Simulation summary

## monoclinic zirconia (P2₁/c), Te incorporated on the O sublattice, charge -1, spin 1/2, on the O site with 3 Zr at a mean 2.09 Å, about C1 symmetry, nucleus: Te with 4 Zr at 2.60 to 2.93 Å and 5 O at 2.71 to 2.99 Å, part of the defect, 2.6 Å from the atom with the most spin
r2SCAN on HSE06 geometries results
remark: the isotropic part lacks core polarization; in a test radical the isotropic part was over 25% off the all-electron value
isotropic hyperfine constant a_iso of tellurium-125: 59.5 MHz
anisotropic ¹²⁵Te hyperfine constant b (A∥ = a + 2b): 4.01 MHz

## zinc-blende gallium phosphide (F4̄3m), vacancy on the P sublattice adjacent to Te incorporated on the P sublattice, charge +1, spin 1/2, about C1 symmetry, nucleus: Te with 4 Ga at 2.62 to 2.89 Å, part of the defect, 4.24 Å from the atom with the most spin
DD-PBE0 on HSE06 geometries results
remark: this charge is never the stable one; the isotropic part lacks core polarization
isotropic hyperfine constant a_iso of tellurium-125: -145 MHz
anisotropic ¹²⁵Te hyperfine constant b (A∥ = a + 2b): -14.9 MHz